Calculated properties

Fm-3m YSb(100) on Pm-3m NbO(100)
functional: r²SCAN+rVV10
work of separation: 2.32 J/m²
shortest distance across: 2.58 Å
contact potential: 0.714 eV

Pt(110) (Fm-3m) grown on TiW(110) (Fd-3m) [bcc (110)], fit 3
functional: r²SCAN+rVV10
work of separation: 5.70 J/m²
shortest distance across: 2.46 Å
contact potential: 0.848 eV

La2Hf2O7(110) (Fd-3m) grown on MgF2(100) (P4_2/mnm)
functional: r²SCAN+rVV10
work of separation: 0.580 J/m²
shortest distance across: 1.98 Å
interface dipole: -0.721 eV

AuSn(10-11) (P6_3/mmc) grown on BaSe(100) (Fm-3m)
functional: r²SCAN+rVV10
remark: this method failed a lab check: work of separation
work of separation: 0.886 J/m²